Computed values

compound	case	functional	remark	result
α-quartz SiO2(0001) with 9.7 geminal silanols per nm²	etch step (*O)Si(OH)3 + H2O(g) → *OH + Si(OH)4(g) (H2O breaking the last Si-O back bond; once the site has reacted with 1 H2O), 1.44 nm² cell	HSE06-D3(BJ)//r²SCAN+rVV10	-	calculated initial thin-slab band gap including surface states 7.48 eV; highest occupied level of the slab relative to the vacuum level before reaction -8.87 eV; E_LUMO (slab, before reaction, vs. vacuum) -1.39 eV; calculated Eg (thin slab with surface states, after the step, any gaseous product desorbed) 7.28 eV; highest occupied eigenvalue of the reacted slab, referenced to the vacuum level, with no gas-phase products present -8.75 eV; E_LUMO − E_vac of the slab (after the step, any gaseous product desorbed) -1.48 eV
bare Si(001)-2×1	reaction SbH3(g) → SbH2* + H* (dissociative adsorption) at facing atoms of two dimer rows (bare Si and bare Si), 2.36 nm² cell	HSE06-D3(BJ)//r²SCAN+rVV10	its k-points omit Γ, so the gap may be too wide	calculated band gap of the thin slab before the reaction step (surface states included) 0.94 eV; highest occupied level of the slab relative to the vacuum level before the reaction -5.50 eV; pre-reaction slab LUMO (vs. vacuum) -4.56 eV